First-principles data

Task: estimate the r2SCAN+rVV10 result for Y2FeC2 (C2/m, #12).
Answer: net moment 0.31 μB/atom

Q: What does DFT (r2SCAN) give for Co5GaBC (Imm2, #44)?
A: The net moment is 0.60 μB/atom.